First-principles data

trigonal Zr5Te6 (space group P-3m1, trigonal), Fe_Zr defect (site 1 of 4), substituted fraction x = 1/15 / GGA-PBEsol / DOS near EF (about ±0.4 eV) 0.670 states/eV per atom / spin polarization P close to the Fermi level -0.97 % / total spin moment per cell 2.554 μB / largest local spin magnetic moment μ_spin 2.470 μB
Ni3Au3InSn5 (space group P3m1) / mBEEF / DOS near EF (about ±0.4 eV) 0.424 states/eV per atom
hexagonal Zn3Rh2Y (space group P6/mmm, hexagonal) / WC / DOS near EF (about ±0.4 eV) 0.641 states/eV per atom
cubic IrSrSi (space group P213, cubic) / r²SCAN / DOS near EF (about ±0.4 eV) 0.557 states/eV per atom